{"formula": "As1 Br1 Fe2", "sg": "P-6m2", "case": "spins alternating (10-10) planes", "xc": "LDA", "remark": "doubtful: it includes the strain energy of another functional's geometry", "E − E_FM (reference started ferromagnetic) [meV per Fe atom]": -165.1}
{"formula": "Zr4Fe6AlSb", "sg": "P-3m1", "case": "no spin", "xc": "WC", "remark": "doubtful: it includes the strain energy of another functional's geometry", "E − E_FM (reference started ferromagnetic) [meV per Fe atom]": 193.9}